{"formula": "Zn2SnSiAs4", "sg": "I-4", "xc": "DFT (r2SCAN)", "ρ [g cm⁻³]": 5.14, "energy above the convex hull of competing phases [meV/atom]": 7, "cohesive energy [eV atom⁻¹]": 3.06}
{"formula": "Nb3SeS3", "sg": "P21/m", "xc": "r²SCAN+rVV10", "ρ [g cm⁻³]": 5.47, "energy above the convex hull of competing phases [meV/atom]": -3, "cohesive energy [eV atom⁻¹]": 5.86, "D(E_F) [per eV per atom]": 0.42}